a-InGaZnO₄ (low density, 5.24 g/cc), In atom (bonded to 6 O; 2.60 Å from the defect) at an O vacancy holding two H (charge +2; as one H on metal and a hydroxyl; the missing O was bonded to 2 Ga and 2 Zn; nearest metals Ga at 1.8 Å, Ga at 1.9 Å, Zn at 2.6 Å, Zn at 3.4 Å and Zn at 3.6 Å) / r2SCAN (remark: such values missed their lab check, which had only other elements; a learned potential made the glass; includes a lasting rearrangement of the glass) / QCC C_Q for In-115: -172 MHz / η_Q: 0.41
amorphous In-Zn mixed oxide with a molar In-to-Zn ratio of 1:3, In atom (bonded to 6 O; 3.39 Å from the defect) at an O vacancy holding two H (charge 0; as two H on metals; the missing O was bonded to 1 In and 3 Zn; nearest metals Zn at 2.1 Å, Zn at 2.1 Å, Zn at 2.3 Å, In at 2.3 Å and Zn at 3.2 Å) / HSE06 on r2SCAN geometries (remark: such values missed their lab check, which had only other elements; a learned potential made the glass) / QCC C_Q for In-115: 120 MHz
amorphous In-Zn oxide (In:Zn = 1:1), In atom (bonded to 5 O; 2.74 Å from the defect) at an O vacancy holding two H (charge 0; as two H on metals; the missing O was bonded to 3 In and 1 Zn; nearest metals Zn at 1.9 Å, In at 2.1 Å, In at 2.2 Å, In at 2.7 Å and Zn at 3.2 Å) / LAK on r2SCAN geometries (remark: such values missed their lab check, which had only other elements; a learned potential made the glass) / QCC C_Q for In-115: -308 MHz
In-Ga-Zn oxide (amorphous, 10:1:1 metal atomic ratio), In atom (bonded to 7 O at 2.16 to 2.42 Å), sample 2, generated by quenching, no defect introduced / r2SCAN (remark: such values missed their lab check, which had only other elements; a learned potential made the glass) / QCC C_Q for In-115: -131 MHz / η_Q: 0.80